Crystal, Space group, Theory, Excess of the least direct gap over the band gap by HSE06 with spin-orbit coupling [eV], Narrowing of HSE06's band gap by spin-orbit coupling [eV]
rhombohedral NaLuTe₂, "R-3m, no. 166", HSE06 with spin-orbit coupling, 1.26, 0.35
tetragonal PaCI, "P4/nmm, no. 129", HSE06 with spin-orbit coupling, 0.09, 0.03